{"compound": "unmodified molybdenum (110)", "system": "ordered monolayer of the alcohol C8H18O (R-OH → RO* + ½ H2, R = octyl), 4.09 molecules per nm², 2 per cell", "method": "rev-vdW-DF2", "remark": "not checked against measurements", "monolayer formation energy per molecule from the uncoated substrate and the vapor (negative values favorable) [eV]": -2.29, "grafting energy per unit area from the vapour onto the ungrafted surface (negative = favourable) [eV/nm²]": -9.4, "work function Φ of the uncoated substrate [eV]": 4.84}
{"compound": "Cl impurity at the Σ19 (331)/[1-10] symmetric tilt boundary of fcc Cu", "system": "substituting for Cu, 3.59 solute atoms per nm²", "method": "r2SCAN", "remark": "the solute changed the boundary's structure", "shortest Cl-Cu contact [Å]": 2.35, "nearest-neighbor Cl-Cl distance (shortest) [Å]": 2.53, "q_Bader(Cl solute) [e]": -0.52, "solute-induced expansion normal to the boundary (relative to the clean boundary) [Å]": 0.32}
{"compound": "the reaction Al(CH3CH(CH2)CH3)2* → Al(CH3CH(CH2)CH3)* + CH3CH(CH2)CH3* on Al-terminated D023-ZrAl3(110)", "method": "rev-vdW-DF2", "remark": "this method missed its lab check; no saddle, as the path falls straight to the products; the top lies below the separated reactants or products", "E_max(proposed path) − E(adsorbed reactant) [eV]": -0.07}
{"compound": "gas-phase dissociative ionization e⁻ + AlCl2(NHtBu) → AlCl(NHtBu)⁺ (rearranged) + Cl + 2 e⁻", "method": "CCSD(T)//ωB97X-D3(BJ)", "remark": "not checked against measurements", "thermodynamic threshold energy at 0 K [eV]": 11.67}
{"compound": "aqueous-phase complex formation equilibrium [Co(H2O)6]³⁺ + C3H3N2⁻ ⇄ [Co(C3H4N2)(OH)(H2O)4]²⁺ + H2O", "system": "ligand, in any protonation state: imidazole", "method": "ωB97M-V/C-PCM//B3LYP-D4 with no outer waters", "remark": "the same calculation in ωB97M-V/SMD missed its lab check", "log stability constant (log₁₀ K) at 25 °C": 44.5}
{"compound": "aminated m-HfO2(001) carrying 3.8 μ2-NH2 and 3.8 μ2-OH per nm²", "system": "band of the Hf-Cl stretch of Cl bonded to Hf (the lower in wavenumber of 2 such; one mode per cell) at the reacting site after the step N-H* + HfCl4 → N-HfCl3* + HCl, 1.1 nm² cell", "method": "r2SCAN+rVV10", "remark": "not checked against measurements; the product may have lower forms; less sure, as it couples to atoms that were held", "IR intensity per cell with the field normal to the surface [km/mol]": 10}
{"compound": "Pca2₁ ZrO2 with 3.12% Sc on cation sites and 1.56% H on anion sites", "system": "stress-free, one quasi-random Zr31ScO63H cell, uniform polarization reversal through the tetragonal structure", "method": "HSE06 on r2SCAN+rVV10 geometries", "remark": "not checked against measurements", "switching barrier Eb [meV per formula unit]": 40.6}
{"compound": "a-SiO2 (1.4 free OH nm⁻²)", "system": "etch step (*O)2Si(OH)2 + H2O(g) → (*O)Si(OH)3 + *OH (H2O breaking the Si-O back bond; once the site has reacted with 1 H2O), at the Si that starts bonded to O at 1.61, O at 1.63, O at 1.63 and O at 1.64 Å, whose 1.61 Å bond breaks, 1.45 nm² cell", "method": "transition-state theory on rev-vdW-DF2//r2SCAN+rVV10", "remark": "r2SCAN+rVV10 missed its lab check on barriers; one patch of a glass that a learned potential made; one site of one small amorphous model; the surface is metastable, as it has a lower form", "log10(r/s⁻¹) for barrier crossing per vacant site from the gas at 1 Torr and 25 °C": -12.7, "log10(r/s⁻¹) for barrier crossing per vacant site from the gas at 1 Torr and 250 °C": -6.7, "log10(r/s⁻¹) for barrier crossing per vacant site from the gas at 1 Torr and 600 °C": -3.3, "log10(k/s⁻¹) for barrier crossing from the adsorbed state at 25 °C": -12.7, "log10(k/s⁻¹) for barrier crossing from the adsorbed state at 250 °C": -2.2, "log10(k/s⁻¹) for barrier crossing from the adsorbed state at 600 °C": 3.3}
{"compound": "magnesium monoxide", "system": "nearest-neighbor B(Mg)–Na(Mg) pair, charge -1, spin 1/2, about Cs symmetry, nucleus: O with 5 Mg at 1.96 to 2.05 Å, 2.76 Å from the atom with the most spin", "method": "r2SCAN on HSE06 geometries", "remark": "in a test radical the isotropic part was over 25% off the all-electron value", "isotropic hyperfine parameter a for ¹⁷O [MHz]": -41.0, "anisotropic ¹⁷O hyperfine coupling constant b (A∥ = a + 2b) [MHz]": -4.21}
{"compound": "alpha-aluminum(III) oxide", "system": "nearest-neighbor Ga(Al)–Va(O) pair, net spin 0 μB at charge +2 and 1 μB at charge +1, in a metastable form at charge +1", "method": "HSE06", "remark": "one charge is never the lowest (negative U); such values missed their lab check", "energy released on relaxing charge state +2 from the equilibrium geometry of charge state +1 to its own [eV]": 1.51, "Huang–Rhys factor S for relaxation in charge state +2 from the geometry of charge state +1": 26, "effective phonon energy at charge +2, +2/+1 configuration coordinate [meV]": 50, "energy released on relaxing charge state +1 from the equilibrium geometry of charge state +2 to its own [eV]": 1.52, "Huang–Rhys factor S for relaxation in charge state +1 from the geometry of charge state +2": 26, "effective phonon energy at charge +1, +2/+1 configuration coordinate [meV]": 50}
{"compound": "gaseous Ni(OH)2", "system": "name: dihydroxonickel", "method": "binary-encounter-Bethe (BEB) theory on G0W0 levels//ωB97X-D3(BJ)", "remark": "not checked against measurements", "electron-impact ionisation rate coefficient for Maxwellian electrons at kT = 2 eV [m³/s]": 1.2e-16, "electron-impact ionisation rate coefficient for Maxwellian electrons at kT = 3 eV [m³/s]": 1.2e-15, "electron-impact ionisation rate coefficient for Maxwellian electrons at kT = 5 eV [m³/s]": 8.2e-15, "electron-impact ionisation rate coefficient for Maxwellian electrons at kT = 10 eV [m³/s]": 4.5e-14}
{"compound": "InGaZnO4", "space_group": "P2/m", "system": "W on In's site next to Zn on Ga's site, with its cations ordered, on the In site with 6 O neighbours at a mean 2.19 Å, net spin 1 μB at charge +1 and 2 μB at charge 0, in a metastable form at charge +1", "method": "HISS + one-dimensional multiphonon theory with HSE06 coupling", "remark": "other routes probably dominate; such values missed their lab check badly, and real capture can be far faster", "direct multiphonon-emission cross section for conduction-band electron capture at 300 K, q = +1 [cm²]": 5.9e-15}
{"compound": "β-Si3N4(10-10) bearing 4.5 NH2 and 4.5 NH per nm², following the adsorption of 0.8 HF per nm²", "system": "1.32 nm² cell", "method": "HSE06//r2SCAN+rVV10", "valence band maximum of the slab's upper half relative to vacuum [eV]": -5.22, "CBM of the slab's upper half vs. vacuum [eV]": -0.78}
{"compound": "the reaction Ir(CH2CHCH2)(CO)3* → Ir(CO)3* + CH2CHCH2* on Ir(100)", "method": "rev-vdW-DF2", "remark": "it probably has a faster way to split", "TS Ir···C distance (bond cleavage) [Å]": 2.37, "imaginary frequency of the transition state (magnitude, rigid slab) [cm^-1]": 231, "net Bader charge of the adsorbate at the transition state [e]": -0.27, "ZPE difference between transition state and initial state [eV]": -0.03}
{"compound": "cobalt metal", "space_group": "P6_3/mmc, no. 194", "system": "kink in the densely packed steps, which alternate between type A and type B, on the (0001) facet, unreconstructed, from the vicinal (-1 3 -2 18) surface with kinks 6.1 Å apart and terraces 7.7 Å wide, mean of the A and B steps, mean over the Co atoms with 9 neighbours within 2.92 Å", "method": "PBEsol", "outward displacement from the bulk position normal to the vicinal surface [Å]": -0.04, "average relative bond-length change Δd/d_bulk [%]": -1.0, "centre of gravity of the occupied d states referenced to the Fermi energy [eV]": -2.05, "magnetic moment on the atom [μB]": 1.70}
{"compound": "galena (PbS)", "space_group": "Fm-3m", "system": "Sn on S's site", "method": "r2SCAN+rVV10 with HSE06 band edges", "remark": "spin-orbit coupling matters here, and is left out; a lower state may be missing; a charge may not be stable; this method missed its lab check", "(0/1−) level relative to the valence band maximum [eV]": 0.36, "(0/1−) level's depth below the conduction band minimum [eV]": 0.44, "(1−/2−) level relative to the valence band maximum [eV]": 0.38, "(1−/2−) level's depth below the conduction band minimum [eV]": 0.43}